DFT results

| Compound | Symmetry | Case | Functional | Remark | Result |
|---|---|---|---|---|---|
| osmium monosilicide | Pm$\bar{3}$m, No. 221 | free-standing 1.52 nm diameter [100] nanowire, 42 atoms per repeat, as Os21Si21, 300 K, current along the wire | r2SCAN | not checked against measurements | Sharvin conductance 14.3 G₀; conductance per unit cross-section in the ballistic limit 0.613 ×10¹⁵ S/m²; ballistic conductance per area normalized to the bulk value 1.41; conductivity ratio σ/σ$_{bulk}$ assuming equal, constant relaxation times 0.687 |
| ruthenium silicide Ru$_{2}$Si | Pnma, No. 62 | free-standing 0.61 nm diameter [010] nanowire, 9 atoms per repeat, as Ru6Si3, 300 K, current along the wire | RPBE on rescaled r2SCAN geometries | not checked against measurements | Sharvin conductance at a Fermi-level offset of -0.2 eV 2.87 G₀; Sharvin conductance at a Fermi-level offset of -0.1 eV 2.68 G₀; Sharvin conductance at a Fermi-level offset of +0.1 eV 2.66 G₀; Sharvin conductance at a Fermi-level offset of +0.2 eV 3.37 G₀ |
| Nb3Al | Pm-3n | free-standing 0.58 nm diameter [110] nanowire, 11 atoms per repeat, as Al3Nb8, 300 K, current along the wire | PBEsol on rescaled r2SCAN geometries | not checked against measurements; partly reconstructed from the ideal cut; functionals differ widely on its moments; very sensitive to the Fermi level | Sharvin conductance at a Fermi-level offset of -0.2 eV 0.919 G₀; Sharvin conductance at a Fermi-level offset of -0.1 eV 0.553 G₀; Sharvin conductance at a Fermi-level offset of +0.1 eV 1.21 G₀; Sharvin conductance at a Fermi-level offset of +0.2 eV 1.02 G₀ |
| trimolybdenum silicide | Pm$\bar{3}$n, No. 223 | free-standing 0.96 nm diameter [100] nanowire, 24 atoms per repeat, as Mo18Si6, 300 K, current along the wire | r2SCAN | not checked against measurements; magnetic here, unlike the bulk, perhaps spuriously | Sharvin conductance 5.88 G₀; conductance per unit cross-section in the ballistic limit 0.635 ×10¹⁵ S/m²; ballistic conductance per area normalized to the bulk value 0.769; conductivity ratio σ/σ$_{bulk}$ assuming equal, constant relaxation times 0.473; majority-spin fraction of the ballistic conductance 45 % |
| Al$_{3}$Hf intermetallic | I4/mmm, No. 139 | free-standing 0.56 nm diameter [110] nanowire, D022 structure, 8 atoms per repeat, as Al6Hf2, 300 K, current along the wire | r2SCAN | not checked against measurements; partly reconstructed from the ideal cut; magnetic here, unlike the bulk, perhaps spuriously; functionals differ widely on its moments | Sharvin conductance 2.31 G₀; conductance per unit cross-section in the ballistic limit 0.729 ×10¹⁵ S/m²; ballistic conductance per area normalized to the bulk value 1.57; conductivity ratio σ/σ$_{bulk}$ assuming equal, constant relaxation times 1.76; majority-spin fraction of the ballistic conductance 78 % |
| tantalum heminitride | P$\bar{3}$m1, No. 164 | free-standing 0.65 nm diameter [0001] nanowire, 12 atoms per repeat, as Ta8N4, 300 K, current along the wire | PBEsol on rescaled r2SCAN geometries | not checked against measurements | Sharvin conductance at a Fermi-level offset of -0.2 eV 1.34 G₀; Sharvin conductance at a Fermi-level offset of -0.1 eV 1.05 G₀; Sharvin conductance at a Fermi-level offset of +0.1 eV 1.30 G₀; Sharvin conductance at a Fermi-level offset of +0.2 eV 2.41 G₀ |
| IrAl intermetallic | Pm$\bar{3}$m, No. 221 | free-standing 2 nm diameter [111] nanowire, 122 atoms per repeat, as Al61Ir61, 300 K, current along the wire | PBEsol on rescaled r2SCAN geometries | not checked against measurements | Sharvin conductance at a Fermi-level offset of -0.2 eV 8.04 G₀; Sharvin conductance at a Fermi-level offset of -0.1 eV 7.82 G₀; Sharvin conductance at a Fermi-level offset of +0.1 eV 12.6 G₀; Sharvin conductance at a Fermi-level offset of +0.2 eV 14.9 G₀ |
| titanium disilicide | Fddd, No. 70 | free-standing 0.43 nm diameter [001] nanowire, with a the shortest axis and c the longest, 9 atoms per repeat, as Ti3Si6, 300 K, current along the wire | RPBE on rescaled r2SCAN geometries | not checked against measurements; partly reconstructed from the ideal cut | Sharvin conductance at a Fermi-level offset of -0.2 eV 0.501 G₀; Sharvin conductance at a Fermi-level offset of -0.1 eV 0.489 G₀; Sharvin conductance at a Fermi-level offset of +0.1 eV 0.454 G₀; Sharvin conductance at a Fermi-level offset of +0.2 eV 0.216 G₀ |
| diplatinum silicide | I4/mmm, No. 139 | free-standing 0.63 nm diameter [100] nanowire, 8 atoms per repeat, as Pt5Si3, 300 K, current along the wire | PBEsol + non-self-consistent spin-orbit coupling on rescaled r2SCAN geometries | not checked against measurements; partly reconstructed from the ideal cut; very sensitive to the Fermi level | Sharvin conductance 1.03 G₀; conductance per unit cross-section in the ballistic limit 0.257 ×10¹⁵ S/m²; ballistic conductance per area normalized to the bulk value 0.535; conductivity ratio σ/σ$_{bulk}$ assuming equal, constant relaxation times 0.199 |
| Pt$_{2}$Al$_{3}$ intermetallic | P$\bar{3}$m1, No. 164 | free-standing 0.65 nm diameter [10-10] nanowire, 15 atoms per repeat, as Al9Pt6, 300 K, current along the wire | r2SCAN | not checked against measurements; partly reconstructed from the ideal cut; very sensitive to the Fermi level | Sharvin conductance at a Fermi-level offset of -0.2 eV 2.89 G₀; Sharvin conductance at a Fermi-level offset of -0.1 eV 3.31 G₀; Sharvin conductance at a Fermi-level offset of +0.1 eV 1.56 G₀; Sharvin conductance at a Fermi-level offset of +0.2 eV 0.578 G₀ |
| tantalum monocarbide | Fm$\bar{3}$m, No. 225 | free-standing 1.27 nm diameter [110] nanowire, 36 atoms per repeat, as Ta18C18, 300 K, current along the wire | PBEsol on rescaled r2SCAN geometries | not checked against measurements; functionals differ widely on its moments; its moments gain little, and may vanish with more k-points | Sharvin conductance 9.52 G₀; conductance per unit cross-section in the ballistic limit 0.587 ×10¹⁵ S/m²; ballistic conductance per area normalized to the bulk value 0.543; conductivity ratio σ/σ$_{bulk}$ assuming equal, constant relaxation times 0.211 |
| Al$_{3}$Ir intermetallic | P6$_{3}$/mmc, No. 194 | free-standing 0.6 nm diameter [2-1-10] nanowire, 8 atoms per repeat, as Al6Ir2, 300 K, current along the wire | PBEsol + non-self-consistent spin-orbit coupling on rescaled r2SCAN geometries | not checked against measurements | Sharvin conductance 3.00 G₀; conductance per unit cross-section in the ballistic limit 0.812 ×10¹⁵ S/m²; ballistic conductance per area normalized to the bulk value 3.04; conductivity ratio σ/σ$_{bulk}$ assuming equal, constant relaxation times 4.02 |